Calculated properties

Q: What does PBEsol ΔSCF on r2SCAN+rVV10 geometries give for an N atom (in C8H24N4Ta; bonded to 2 C and Ta, and to Rh of the surface; one of 2 alike) of reacted Ta(NMe2)5 (split into C8H24N4Ta (on Rh) and C2H6N (on Rh)) on clean (111) surface of rhodium (coverage 1.01 per nm²) (remark: not checked against measurements; other products may be lower)?
A: The core-level N 1s binding-energy shift (relative to N bonded to 2 C and Ta in gaseous Ta(NMe2)5, a mean over 5 such atoms, after adding the adsorbate-free surface's work function) is 0.79 eV.

Task: estimate the binary-encounter-Bethe (BEB) theory on G0W0 levels//ωB97X-D3(BJ) result for gaseous CH3Br (name: bromomethane) (remark: not checked against measurements).
Answer: electron-impact total ionization cross section (TICS) at 12 eV 0.423 Å², electron-impact total ionization cross section (TICS) at 15 eV 1.39 Å², electron-impact total ionization cross section (TICS) at 20 eV 3.22 Å², electron-impact total ionization cross section (TICS) at 30 eV 5.62 Å², electron-impact total ionization cross section (TICS) at 50 eV 7.35 Å² and electron-impact total ionization cross section (TICS) at 70 eV 7.54 Å²

Q: What does HSE06 give for a regular Si-N bond in the near-interface region of Si₃N₄ on the polar surfaces of Al₀.₂₅Ga₀.₇₅N (1.1 Å into the amorphous Si3N4 from interface 2, the N face, (000-1), of Al0.25Ga0.75N against Si3N4, total charge 0, reaction: Si-N + H2O → Si-OH + H-N) (remark: one path at one site in one model; the bonds that change differ from those named; an end point may not be fully relaxed; may include a change elsewhere in the stack; the path dips below its end; not checked against measurements)?
A: The reaction energy ΔE_r (E_FS − E_IS) is -0.20 eV.

Task: estimate the r2SCAN+rVV10 result for a top Zr atom (originally bonded to 6 O) carrying 2 OCH3 (the surface has 2 H on its O atoms) on clean m-ZrO₂(-111) (1.33 nm² cell).
Answer: Zr atom outward displacement -0.02 angstrom

Task: estimate the HSE06 on r2SCAN geometries result for a Ga atom (bonded to 5 O at 1.84 to 2.27 Å) in amorphous In-Ga-Zn-O (In:Ga:Zn = 3:2:1) (defect-free, quenched sample 4) (remark: such values missed their lab check; a learned potential made the glass).
Answer: gallium-71 quadrupolar coupling C_Q 17.1 MHz

Q: What does PBEsol on HSE06 geometries give for a substitutional Os impurity at the Al site in α-aluminum oxide (charge +2, spin 3/2, about C3 symmetry)?
A: The sum of Al atomic spin populations is 0.08 electrons, the sum of O atomic spin populations is 1.06 electrons and the sum of Os atomic spin populations is 1.86 electrons.

Q: What does ωB97M-V//r2SCAN+rVV10 give for adsorbed TaCl₅ on a bare monoclinic HfO₂ (001) surface (coverage 0.95 per nm², reacted: split into TaCl4 (on Hf and O) and Cl (on Hf), 1 Ta-Cl bond opened) (remark: not checked against measurements; the surface is metastable, as it has a lower form; other products may be lower)?
A: The reactive adsorption energy relative to the gas-phase molecule (negative = exothermic) is -4.94 eV.

Q: What does r2SCAN+rVV10 give for a Cl atom (bonded to Al; one of 3 alike) of intact adsorbed AlCl3 on a-Si₃N₄ with 4.3 F/nm² and 4.3 NH/nm² (coverage 0.86 per nm²) (remark: one small patch, and a learned potential made the glass; the surface is metastable, as it has a lower form)?
A: The Cl–Al bond length is 2.14 angstrom and the Δz above the uppermost heavy atom of the adsorbate-free surface is 1.1 angstrom.

Task: estimate the harmonic transition-state theory on RPBE//rev-vdW-DF2 result for the reaction CH3CH(CH3)O* → CH3C(CH3)O* + H* on Pt(111).
Answer: log10(k_1/s⁻¹), forward step, T = 200 °C 13.0, log10(k_1/s⁻¹), forward step, T = 300 °C 13.1, log10(k_1/s⁻¹), forward step, T = 400 °C 13.1 and log10 of the reverse rate constant in s⁻¹ at 300 °C, per site at unit coverages 3.1

Task: estimate the r2SCAN+rVV10 result for one H2 molecule in GeSe in the amorphous state (at one cell's lowest site, centred 2.36 Å from the nearest atom of the undisturbed glass, closest contact H to Se 2.84 Å, at rest) (remark: a learned potential made the glass; bonds of the glass change).
Answer: harmonic vibrational frequency of the guest's highest mode with the glass atoms frozen 4280 cm-1, ω_harm of the guest (2nd highest mode, fixed host) 420 cm-1, 3rd highest harmonic frequency of the guest (host atoms fixed) 300 cm-1, 4th highest harmonic normal-mode frequency of the gas species with the glass network fixed 260 cm-1, 5th highest harmonic normal-mode frequency of the gas species with the glass network fixed 240 cm-1 and 6th highest harmonic normal-mode frequency of the gas species with the glass network fixed 180 cm-1

Task: estimate the transition-state theory on r2SCAN+rVV10 result for the reaction Ti-O + NH3 → Ti-NH2 + H-O of one molecule with one Ti-O bond in amorphous TiSi2O6 (at one 1.93 Å bond picked as typical, with the attacked Ti bonded to 5 O, and the leaving O to 3 Ti at angles of 92° and 128° to the bond) (remark: not checked against measurements; a learned potential made the glass; other bonds change too; may be several orders of magnitude too high; the search is unsure in glasses with a metal; includes the molecule's move from another atom, where it may react more easily; no tunnelling or back reaction).
Answer: log10(k/s⁻¹) at 25 °C, with the molecule already next to the bond -23.1

Task: estimate the RPBE result for Cl trapped at a vacancy in Fe (space group Im-3m) (ferromagnetic) (remark: not checked against measurements; the small cell strains the interstitial, raising its energy).
Answer: log10 of the vacancy concentration per host atom required to trap 50% of the Cl at 100 °C -57.8, log10 of the vacancy concentration per host atom required to trap 50% of the Cl at 400 °C -32.8 and log10 of the vacancy concentration per host atom required to trap 50% of the Cl at 800 °C -21.2

Q: What does r2SCAN give for a substitutional Cl impurity at the O site in monoclinic zirconium dioxide (space group P2₁/c) (on the O site with 3 Zr neighbours at a mean 2.09 Å, net spin 1 μB at charge +2 and 0 μB at charge +1) (remark: one charge is never the lowest (negative U); one charge would lose its carrier to a band; such barriers missed their lab check, and real ones can be far lower)?
A: The electron capture barrier E_b (classical, CCD, initial charge state q = +2) is 2.25 eV.

Q: What does ωB97M-V/SMD//B3LYP-D4 give for the aqueous cleavage of the Y-O bond of Y(OH)₂(H₂O)-OSi(OH)₃ (a cluster model of a silicate of Y) by acid hydrolysis with H₃O⁺ (3 further explicit waters, etchant at 1 mol/L, hydrolysis) (remark: this method missed its lab check; the metal has fewer neighbors than in many solids, so may react far more easily than its film; the metal may hold too few waters; ωB97M-V's barriers on metals are below measured ones; forms with a further bridge, which can be much lower, were left out)?
A: The ΔG‡ at 25 °C (maximum rise in G from the reactants or any prior minimum) is 51.8 kJ/mol and the log10 of the Eyring rate constant per bond (s⁻¹) at 25 °C and 1 M etchant is 3.7.

Q: What does PBEsol ΔSCF on r2SCAN+rVV10 geometries give for a C atom (in CH3; bonded to 3 H, and to Si of the surface) of reacted GaMe3 (split into C2H6Ga (on Ge) and CH3 (on Si)) on Si₀.₅Ge₀.₅(100)-p(2×2) (clean, asymmetric-dimer model) (coverage 0.82 per nm²) (remark: not checked against measurements; one random arrangement of the alloy; other products may be lower)?
A: The C 1s core-level shift (CLS) referenced to C with 3 H and one Ga as bonded neighbors in the free TMGa molecule is -0.87 eV.

Q: What does r2SCAN give for Sc on Ga's site next to interstitial N in wurtzite GaN (space group P63mc) (charge -1, C1 symmetry, atom: the defect's N, with 1 N, 2 Ga and 1 Sc as neighbours) (remark: the structure may be metastable in r2SCAN)?
A: The on-site force constant along the stiffest axis (all other atoms fixed) is 46.8 eV/Å², the second-largest eigenvalue of the single-atom Hessian (all other atoms frozen) is 20.4 eV/Å² and the on-site force constant along the softest direction (all other atoms fixed) is 7.66 eV/Å².

Task: estimate the optB88-vdW//rev-vdW-DF2 result for the elementary step AlH₂(CH₃)* + * → AlH₂* + CH₃* on Al-terminated NiAl(100) (remark: this method puts whole depositions too far uphill).
Answer: reaction energy relative to isolated adsorbed species, without coadsorbate interactions -0.10 eV

Task: estimate the HSE06 result for antisite In on the As sublattice in CuAu-I ordered InGaAs₂ (space group P-4m2) (an ordered alloy, in its lowest form at each charge) (remark: the spin is unsure; a charge isn't stable at this strain; not checked against measurements).
Answer: (+1/0) charge transition level above the VBM at -2% biaxial strain in the (001) plane -0.055 eV

Q: What does PBEsol on HSE06 geometries give for a substitutional Mo impurity at the Al site in AlN (aluminum nitride) (charge -1, spin 2, about C1 symmetry, nucleus: N with 3 Al at 1.82 to 1.84 Å and 1 Mo at 2.18 Å, 2.18 Å from the atom with the most spin)?
A: The ¹⁴N Fermi contact hyperfine constant is 1.04 MHz, the nitrogen-14 anisotropic hyperfine parameter (A∥ − a)/2 is -0.40 MHz and the site spin magnetisation (Voronoi-cell integration) is 0.165 electrons.

Q: What does DD-RSH-CAM give for a substitutional Mn impurity at the Ge site in rutile germania (remark: this method missed its lab check on levels)?
A: The emission FWHM at 300 K for electron capture in charge state 0 is 0.84 eV.

Task: estimate the HSE06 on r2SCAN+rVV10 geometries result for polar orthorhombic (Pca21) Hf₀.₅Zr₀.₅O₂ with Ba on 3.12% of the cation sites and compensating vacancies on 1.56% of the O sites ((111) film at +3% biaxial strain, one quasi-random Zr16Hf15BaO63 cell, uniform polarization reversal with the polar and spacer layers swapping roles) (remark: not checked against measurements; may be too low, as this method's own top may lie elsewhere).
Answer: barrier height for polarization switching 19.7 meV per formula unit

Task: estimate the B3LYP-D4/C-PCM with no outer waters result for the [Zn(C₄H₁₃N₃)(H₂O)₃]2+ cation in aqueous media (octahedral, singlet, ligand bound by 3 amine N; ligand, in any protonation state: diethylenetriamine).
Answer: minimum bond length between Zn and the ligand's amino N 2.130 angstrom, longest Zn–N_amine bond length 2.159 angstrom, d_min(Zn–OH2) 2.165 angstrom and maximum Zn–O(water) bond length 2.302 angstrom

Task: estimate the PBEsol result for monolayer MoTe₂ with an adsorbed Pt_5 cluster (unreacted with the surface) (remark: the same calculation in r2SCAN+rVV10 missed its lab check).
Answer: heaped or upright minus flat-lying energy difference -0.62 eV

Task: estimate the PW6B95-D3(BJ)//ωB97X-D3(BJ) result for the reactant complex of the gas-phase protolysis Ta(NH2)3F2 + NH3 → Ta(NH2)4F + HF (singlet) (remark: not checked against measurements).
Answer: enthalpy at 298 K with respect to the infinitely separated reactants -59.9 kJ/mol